Simulation summary

1. Br2Cl4KMgSb (C2, monoclinic): HSE06 hybrid DFT B_0 15 GPa
2. I5In4Tl (Immm, orthorhombic), neutral I vacancy (site 1 of 3), 30-atom cell, from the pure elements: HSE06 hybrid DFT (remark: doubtful: it includes the strain energy of another functional's geometry) E_f 2.68 eV
3. calcium metaplumbate (CaPbO3) (Pnma, orthorhombic), (100) surface plane, 8.9 Å film: HISS (remark: doubtful: it includes the strain energy of another functional's geometry) γ_surf 1.12 J/m2
4. Hf2InN (R-3m, rhombohedral), B-on-N substitution, 1 in 7: r2SCAN meta-GGA length of lattice vector a 3.248 Å, c-axis lattice parameter 22.32 Å, mean dopant–neighbour distance over the 6 closest atoms 2.290 Å, ΔV/V (per-atom volumes) 1.409 %